Simulation summary

When the (02-21) surface of Mg2SiO4 (P-3m1) is calculated with r2SCAN (remark: may be polar), the surface energy σ is 1.63 J/m².
We ran r2SCAN on the ordered Au3Sn0.5Ge1.5Si3P6 (10-11) surface (R3m) (remark: may be polar) and found that its surface energy σ is 0.87 J/m².
We ran r2SCAN on the (11-20) surface of zinc beryllium oxide (ZnBe31O32) (P3m1) and found that its surface energy σ is 1.58 J/m².
When the (310) surface of calcium tin telluride (CaSn4Te5) (I4/m) is calculated with r2SCAN+rVV10, the surface energy σ is 0.32 J/m².
When the Ag2NbSbO6 (11-23) surface (R-3) is calculated with r2SCAN, the surface energy σ is 1.05 J/m².
We ran r2SCAN on the ordered Hg0.5Zn0.5SiAs2 (102) surface (I-42m) and found that its surface energy σ is 0.51 J/m².
When the Cs7Cu7O12(O2)2 (11-2) surface (C2/m) is calculated with r2SCAN+U, the surface energy σ is 0.16 J/m².
We ran PBEsol on the Fe2Al2SiB6 (041) surface (Cmmm) and found that its surface energy σ is 1.65 J/m².
When the (0001) surface of GdAu3O6 (P-3m1) is calculated with r2SCAN (remark: may be polar), the surface energy σ is 1.12 J/m².
We ran r2SCAN on the Y3Zn2Al2Si4As (01-18) surface (R3m) and found that its surface energy σ is 0.78 J/m².
We ran r2SCAN on the (100) surface of HgTi2O5 (P-1) and found that its surface energy σ is 0.65 J/m².
When the (10-17) surface of calcium silver iodide (CaAgI3) (R-3) is calculated with r2SCAN, the surface energy σ is 0.08 J/m².
We ran r2SCAN+rVV10 on the AgCuHgGeTe4 (114) surface (I-4) and found that its surface energy σ is 0.46 J/m².
When the thiospinel CoRh2S4 (331) surface is calculated with r2SCAN+rVV10, the surface energy σ is 1.40 J/m².
When the (013) surface of Cs2Au3 intermetallic (Immm) is calculated with r2SCAN+rVV10, the surface energy σ is 0.54 J/m².
When the (411) surface of NaZn9Ga2 intermetallic (I4_1/amd) is calculated with r2SCAN (remark: perhaps lowered by a distortion), the surface energy σ is 0.80 J/m².
When the Ba2Si5N8 (100) surface (Pmn2_1) is calculated with r2SCAN, the surface energy σ is 1.76 J/m².
We ran r2SCAN+rVV10 on the (101) surface of Cs2PbTe4 (Pnma) and found that its surface energy σ is 0.29 J/m².
When the (10-14) surface of barium tin telluride (BaSnTe2) (R-3m) is calculated with r2SCAN, the surface energy σ is 0.21 J/m².
When the (101) surface of Sc2OSe2 (C2/m) is calculated with r2SCAN+rVV10, the surface energy σ is 0.60 J/m².
We ran r2SCAN on the (10-14) surface of LiAl3 intermetallic (R-3m) and found that its surface energy σ is 0.67 J/m².
We ran r2SCAN+rVV10 on the chalcopyrite BeGeAs2 (116) surface and found that its surface energy σ is 1.15 J/m².
We ran r2SCAN on the (11-24) surface of KF (potassium fluoride) (P6_3/mmc) and found that its surface energy σ is 0.35 J/m².
We ran r2SCAN on the (111) surface of lanthanum nickel hydride (LaNiH4) (Cmcm) (spin-unpolarized) and found that its surface energy σ is 0.80 J/m².